Computed values

[DFT-HSE06] baddeleyite-type hafnium oxide, Bi-on-Hf substitution (BiHf), charge 0, spin 1/2, about C1 symmetry, nucleus: O with 2 Hf at 2.02 to 2.12 Å and 1 Bi at 2.12 Å, 2.12 Å from the atom with the most spin (remark: this charge is never the stable one): principal ¹⁷O hyperfine value (smallest in size) = -23.1 MHz, principal ¹⁷O hyperfine value (middle in size) = -23.4 MHz, principal ¹⁷O hyperfine value (largest in size) = -81.2 MHz, core-polarization part of the isotropic ¹⁷O hyperfine coupling = 15.9 MHz